| compound | space group | theory | V/N [Å³/atom] |
|---|---|---|---|
| Si7 Sn1 | P$\bar{4}$3m | r2SCAN | 21.7 |
| Al1 Ga1 Sb2 | P3m1 | revPBE | 31.1 |
| Si2CO6 | C222 | r²SCAN+D3(BJ)-ATM | 11.5 |
| Co1 Ni1 Pd1 Ru1 | Pmmm | WC | 12.5 |